compound & case & method & remark & result \\
\hline
Mo in place of one Si atom 1.4 Å below the Si-terminated MnP-type RhSi(011) surface & axes b < a < c & rev-vdW-DF2 & a whole plane shifted sideways, so it may depend on the slab's size & vertical position of Mo above the clean surface's outermost atoms -1.44 Å; Mo displacement from the ideal lattice site 0.41 Å; distance from the molybdenum atom to its nearest rhodium neighbor 2.45 Å; distance from the molybdenum atom to its nearest silicon neighbor 2.66 Å; partial charge on Mo from Bader analysis 0.89 e; largest host-lattice atomic displacement u$_{max}$ 0.50 Å \\
substitutional Mo on one Si site 2.5 Å below the Si-terminated (112) surface of tetragonal MoSi$_{2}$ & - & rev-vdW-DF2 & - & vertical position of Mo above the clean surface's outermost atoms -2.35 Å; Mo displacement from the ideal lattice site 0.37 Å; d(Mo–nearest Mo) 2.53 Å; distance from the molybdenum atom to its nearest silicon neighbor 2.53 Å; partial charge on Mo from Bader analysis 0.31 e; largest host-lattice atomic displacement u$_{max}$ 0.41 Å \\
Cu(110) with one Cu atom 1.2 Å below the surface replaced by Mo & - & rev-vdW-DF2 & - & vertical position of Mo above the clean surface's outermost atoms -1.09 Å; Mo displacement from the ideal lattice site 0.07 Å; distance from the molybdenum atom to its nearest copper neighbor 2.55 Å; partial charge on Mo from Bader analysis 0.49 e; largest host-lattice atomic displacement u$_{max}$ 0.12 Å \\
one Mo atom filling a single Ni vacancy 4.0 Å beneath the Ni/Si-terminated (111) facet of NiSi & lattice parameters b < a < c & rev-vdW-DF2 & - & vertical position of Mo above the clean surface's outermost atoms -3.79 Å; Mo displacement from the ideal lattice site 0.25 Å; distance from the molybdenum atom to its nearest silicon neighbor 2.37 Å; distance from the molybdenum atom to its nearest nickel neighbor 2.71 Å; partial charge on Mo from Bader analysis 0.04 e; largest host-lattice atomic displacement u$_{max}$ 0.26 Å \\
Mo_Ti in TiSi$_{2}$(111) (C54 phase, Si-terminated, site depth 1.8 Å) & axis convention a < b < c & rev-vdW-DF2 & the clean surface is partly reconstructed & vertical position of Mo above the clean surface's outermost atoms -1.93 Å; Mo displacement from the ideal lattice site 0.17 Å; distance from the molybdenum atom to its nearest silicon neighbor 2.55 Å; partial charge on Mo from Bader analysis 0.20 e; largest host-lattice atomic displacement u$_{max}$ 0.20 Å \\
W(110) with one W atom 4.4 Å below the surface replaced by Mo & - & rev-vdW-DF2 & - & vertical position of Mo above the clean surface's outermost atoms -4.42 Å; Mo displacement from the ideal lattice site 0.00 Å; distance from the molybdenum atom to its nearest tungsten neighbor 2.74 Å; partial charge on Mo from Bader analysis 0.13 e; largest host-lattice atomic displacement u$_{max}$ 0.01 Å \\
Mo in place of one Si atom 0.4 Å below the Si-terminated ZrSi2(021) surface & axes c < a < b, Mo relaxes off the site & rev-vdW-DF2 & a host atom moved far off its site & vertical position of Mo above the clean surface's outermost atoms -2.10 Å; Mo displacement from the ideal lattice site 1.70 Å; distance from the molybdenum atom to its nearest silicon neighbor 2.38 Å; distance from the molybdenum atom to its nearest zirconium neighbor 2.79 Å; partial charge on Mo from Bader analysis -0.42 e; largest host-lattice atomic displacement u$_{max}$ 1.43 Å \\
Mo_Nb in NbSi$_{2}$(10-12) (Si-terminated, site depth 1.2 Å) & - & rev-vdW-DF2 & - & vertical position of Mo above the clean surface's outermost atoms -1.30 Å; Mo displacement from the ideal lattice site 0.12 Å; distance from the molybdenum atom to its nearest silicon neighbor 2.51 Å; partial charge on Mo from Bader analysis 0.20 e; largest host-lattice atomic displacement u$_{max}$ 0.11 Å \\